Simulation summary

We ran PBEsol on SnGeSb2Te5 [Cm] (+2% biaxial strain in the (010) plane) and found that its a is 13.75 Å, its unit cell dimension b is 6.096 Å, its lattice parameter c is 9.679 Å, its mass per unit volume is 6.130 g/cm³, its ⟨d_NN⟩ is 2.897 Å and its smallest first-neighbour distance of tellurium is 2.817 Å. In the lab, unstrained SnGeSb2Te5 (trigonal, P-3m1) shows a density of 6.46 g/cm³ (X-ray density).

When ZrSn3S8 [R-3m] (-1.5% biaxial strain in the (0001) plane) is calculated with PBEsol, the energy relative to the unstrained structure is 3.607 meV/atom and the average in-plane stress (σ_xx + σ_yy)/2 (tensile > 0) is -1.511 GPa.